Simulation summary

Compound, Symmetry, Theory, Energy by which the lowest altermagnetic ordering is favored over its best non-AM competitor [meV per magnetic atom]
Ni3(PO4)(P2O7), P21/c, r²SCAN+U, -6.1
wurtzite CoO, -, r²SCAN+U, -34.0
tetragonal Fe8Ga, "I4/mmm, no. 139", r²SCAN, -298.1
Co2Ge, Pnma, r²SCAN, -60.7
NiP2O6, C2/c, r²SCAN+U, -1.3